HfZrO4 (space group Pc), Sc on Hf's site next to a vacancy of O, polar orthorhombic phase, Hf and Zr in alternate (001) planes, charge -1, on the O site with 2 Hf at 2.13 to 2.25 Å and 2 Zr at 2.13 to 2.26 Å, atom: Sc with 6 O at 2.06 to 2.25 Å, part of the defect by PBEsol ΔSCF on r2SCAN geometries (remark: such values missed their lab check, which had only other elements) → Sc 2p binding energy minus that of scandium substituting for hafnium in charge state -1 -0.93 eV
the reaction N2H4* → NH2NH* + H* on Ru(0001) precovered with 1.3 cod per nm², 1.59 nm² cell, cod: 1,5-cyclooctadiene by optB88-vdW//rev-vdW-DF2 (remark: the same calculation in rev-vdW-DF2 missed its lab check on clean surfaces' barriers; the clean surface's cell may differ in width) → ΔΔE_TS (covered − clean, each vs. gas phase) 0.40 eV
gas-phase reaction CH3CH2NH2 → C2H4 + NH3 by ωB97M(2)//PBE0-D3(BJ) (remark: the same calculation in ωB97M-V missed its lab check on main-group barriers) → activation enthalpy ΔH‡ at 298 K, one step 283.6 kJ mol⁻¹
zinc-blende GaAs (space group F-43m), Mg on Ga's site next to a vacancy of As, charge +1, spin 1/2, about C3v symmetry by DD-PBE0 on HSE06 geometries (remark: this charge is never the stable one; not fully relaxed) → total arsenic spin population 0.23 electrons, total gallium spin population 0.63 electrons, total magnesium spin population 0.14 electrons
a-In–Ga–Zn–O with cation ratio In:Ga:Zn = 2:3:1, O atom (bonded to 2 Ga and 1 Zn; to 2 Ga without the defect; 3.92 Å from the defect) at an O vacancy (charge +2; the missing O was bonded to 2 In, 1 Ga and 1 Zn; nearest metals In at 2.0 Å, Zn at 2.0 Å, In at 2.4 Å, Ga at 2.6 Å and Ga at 3.6 Å) by LAK on r2SCAN geometries (remark: such values missed their lab check; a learned potential made the glass) → ¹⁷O NMR quadrupolar coupling parameter C_Q -6.10 MHz
monoclinic hafnium dioxide, mercury incorporated on the hafnium sublattice, charge -3, spin 1/2, about C1 symmetry, nucleus: Hg with 6 O at 2.28 to 2.59 Å, part of the defect and with the most spin by r2SCAN on HSE06 geometries (remark: this charge is never the stable one; the isotropic part lacks core polarization) → ¹⁹⁹Hg isotropic hyperfine coupling constant A_iso 31761 MHz, anisotropic ¹⁹⁹Hg hyperfine constant b (A∥ = a + 2b) 12.6 MHz
hydroxylated α-Al2O3(0001) termination with 15.3 μ-OH/nm², Cl atom (in CH3AlClO3; bonded to Al; accepting an H bond from O) of the adsorbed product of the step O-AlMeCl* + O3 → O-AlCl(OOOMe)* (earlier: AlMe2Cl monomer binds at O-H and loses Me as CH4), adsorption density 0.73 nm⁻² by r2SCAN ΔSCF on r2SCAN+rVV10 geometries (remark: its lab check passed, but had no case like this; the product may have lower forms) → Cl 2p3/2 core ionization energy (relative to the vacuum level of the surface with no adsorbate, calibrated using one experimental peak) 202.43 eV
bare m-ZrO2(-111) surface, C atom (bonded to 3 H and In; C-In 2.16 Å) of intact adsorbed InMe3, adsorption density 0.75 nm⁻² by r2SCAN+rVV10 → C–H bond length 1.09 Å, Δz above the uppermost heavy atom of the adsorbate-free surface 3.3 Å
uncovered (010) surface of beta-phase Ga2O3, etch step PF3(g) → F (on 2 Ga) + PF2 (on 1 Ga and 1 O), with the surface's Ga-O parted (PF3 breaking its P-F bond), 1.37 nm² surface cell by rev-vdW-DF2//r2SCAN+rVV10 (remark: not checked against measurements; the path starts from an adduct; the saddle covers only a later part of the step; the saddle covers only part of the step; the surface is metastable, as it has a lower form) → reverse barrier 1.78 eV
interstitial nitrogen just below the Si/Ti-terminated (210) surface of TiSi, axes b < c < a, the most weakly bound atom of an adsorbed layer of 5.1 N atoms/nm² (5 per cell), with the others left on the surface, most stable site 2.15 to 4.3 Å deep by r2SCAN+rVV10 on rescaled rev-vdW-DF2 geometries (remark: the same calculation in rev-vdW-DF2 missed its lab check on pure metals) → energy difference ΔE with respect to N at the surface adsorption site 1.05 eV
Ge on Si's site near the interface of SiO2 on Si0.75Ge0.25(001) strained to Si, 5.5 Å from interface 2 in a-SiO2, coordinated by 4 O by HSE (remark: one site in one model) → total spin magnetisation in charge state 0 0.00 μ_B, shortest bond distance from the Ge atom, to a neighbouring O, charge state 0 1.719 Å, Q(Ge) from IAO analysis, charge state 0 1.74 e
Sn_Ga near the a-HfO2/a-InGa3Zn2O8 interface, 0.4 Å from interface 2 in a-InGa3Zn2O8, coordinated by 4 O by HSE (remark: one site in one model) → total spin magnetisation in charge state 0 1 μ_B, shortest bond distance from the Sn atom, to a neighbouring O, charge state 0 2.041 Å, Q(Sn) from IAO analysis, charge state 0 1.37 e, Hirshfeld spin on the main spin-bearing atom, Sn, q = 0 0.36 μ_B
monoclinic ZrO2(010) between TiN(001) electrodes with 5.5 more O per nm², Al on Ti's site (1.0 Å outside the electrode's outer plane; nearest its centre are Al at 0.0 Å, O at 1.7 Å and O at 1.8 Å) in a stack by PBEsol on r2SCAN geometries (remark: atoms' shifts narrowly missed their lab check; one small model of the interface; atoms move off their sites) → initial-state contribution to the defect-induced N 1s binding-energy shift ΔE_B, averaged over 2 atoms 3.4 Å from the defect center (algebraically lower of 2 distinct shifts at that distance) -0.36 eV, defect-induced N 1s core-level binding energy shift (initial-state approximation, single atom at 3.4 Å from the defect centre, higher-valued of 2 groups there) -0.26 eV
C on O's site with added F near the interface of amorphous SiO2 on amorphous InGaZnO4 (model 2), 1.9 Å into the amorphous InGaZnO4 from interface 1 by HISS (remark: one site in one model; includes a wider rearrangement of the stack; an unsure charge correction; its depth differs with its charge; not checked against measurements) → reaction energy of passivation with F2 as the atomic reservoir, E_F at midgap of amorphous InGaZnO4 (negative if exothermic) -2.58 eV, reaction energy of passivation by HF with release of 1/2 H2, Fermi level at midgap of amorphous InGaZnO4 (negative = exothermic) 0.46 eV
MoF6* dissociation to MoF5* + F* on O/Mo(110) with 10.7 O atoms/nm², surface cell area 1.12 nm² by RPBE//rev-vdW-DF2 (remark: the layer has a lower arrangement that the search missed; the layer rearranges into a higher form than its reference, and a lower one may exist; the clean surface's value is doubtful) → ΔΔE_TS (covered − clean, each vs. gas phase) 1.36 eV
Si DB backed by three C atoms near the 4H-SiC(0001)/Al2O3 interface, 0.8 Å into the 4H-SiC from interface 1, the Si face, (0001), of 4H-SiC against Al2O3, total charge 0, reaction: Si-H → H in one of that atom's back bonds by r2SCAN + transition-state theory with a kT/h prefactor (remark: one path at one site in one model; the same calculation in HSE06 missed its lab check) → log10(k_forward [s⁻¹]), ZPE included, at 125 °C -28.4, log10(k_forward [s⁻¹]), ZPE included, at 400 °C -11.3